Calculated properties

Crystal & Space group & Case & Functional & Lowest optical phonon at the zone centre (negative if imaginary) [cm⁻¹] \\
\hline
SrO2 & I4/mmm, no. 139 & on the lattice of SrN2 & DFT (r2SCAN) & -192.2 \\
PbSnP2 & R3m, no. 160 & - & PET-MAD-S 1.6+D3(BJ) (machine-learned potential) & 40.04 \\
β-Si3N4 & - & -1.2% biaxial strain in the (0001) plane & DFT-PBEsol & 165.2 \\
CaF2-type NiSi2 & - & +3% uniaxial strain along [001], other dimensions held & DFT-PBEsol & 291.0 \\